First-principles data

At the PBEsol on HSE06 geometries level, N on O's site next to interstitial H in theta-Al2O3 (C2/m) (charge -1, spin 1/2, on the O site with 3 Al at a mean 1.83 Å, about Cs symmetry, nucleus: Al with 4 O at 1.78 to 1.84 Å, 2.18 Å from the atom with the most spin, mean of 2 alike) (remark: this charge is never the stable one; the isotropic part lacks core polarization) shows an isotropic ²⁷Al HFCC of 226 MHz and a ²⁷Al anisotropic hyperfine constant b (A∥ = a + 2b) of 14.3 MHz.

At the PBEsol on HSE06 geometries level, Al-site Si neighboring N-site S in aluminum nitride (AlN) (charge +1, spin 1/2, about Cs symmetry, nucleus: Al with 4 N at 1.88 to 1.94 Å, 2.65 Å from the atom with the most spin, mean of 2 alike) (remark: the isotropic part lacks core polarization) shows an isotropic ²⁷Al HFCC of -3.65 MHz and a ²⁷Al anisotropic hyperfine constant b (A∥ = a + 2b) of 5.25 MHz.